Calculated properties

Compound; Symmetry; Case; Method; Remark; Result
C2P4O4Se3; C2/c; -; r²SCAN+D4; -; lowest zone-centre optic mode frequency (negative when imaginary) -38.62 1/cm
InAl3Sb3As; P3m1; +2% biaxial strain in the (11-20) plane; PBEsol; -; atomic volume 29.6 Å^3/atom
C10H4Br4N2; No. 9; -; r²SCAN-L; -; orientationally averaged effective hole mass (harmonic average) 6.289 mₑ
ZnGeO3; R32; -; r2SCAN; -; bulk modulus 211 GPa
Li1 Nb1 Ru1 Si1; No. 216; -; GAM; -; bulk modulus 200 GPa
C2H8MnN2O4Te2; No. 14; under 8 GPa pressure; rVV10; -; electron band mass 0.64 mₑ
S2 Se1 Y2; No. 71; -; HSE03; -; computed electronic band gap 2.58 eV
C1 Ge4 Si3; No. 160; -1.5% biaxial strain parallel to (11-20); r2SCAN; -; atomic volume 18.6 Å^3/atom
Ca1 Cs1 H4 Rb1; No. 63; -; r2SCAN; -; atomic volume 22.3 Å^3/atom
Au1 Cs2 K3 O2 Te1; No. 115; -; PBEsol; -; "C33 52.81 GPa; C44 5.14 GPa; ν_VRH 0.325; longitudinal sound speed in the polycrystalline material 2.838 km/s; S-wave velocity of the polycrystalline material 1.446 km/s; θ_D from the mean sound velocity 150.6 K"
Ta1 Ti2; No. 227; -; PET-OMat-S (machine-learned potential); without LO-TO splitting; highest-frequency Γ mode without LO–TO splitting 355 1/cm
TaTiNbW4Cr; R-3m; R-3m order with 0% unlike pairs; r2SCAN; -; atomic volume 15.8 Å^3/atom
La3 Sb5 Ti1; No. 193; -1% axial strain in the [11-20] direction; PBEsol; -; atomic volume 26.5 Å^3/atom
Fe1 Ga1 Hf1 Pd1; No. 216; -; MACE-MPA-0 (machine-learned potential); not the ground state; "longitudinal sound speed in the polycrystalline material 4.120 km/s; S-wave velocity of the polycrystalline material 1.928 km/s; θ_D from the mean sound velocity 261.7 K"
AgZrNO; P4/mmm; at 5 GPa; r2SCAN; -; volume strain ε_V -2.294 %
Ba1 Ca2 Cu2 Ga2; No. 166; -; PBEsol; -; formation energy from the elements -0.25 eV/atom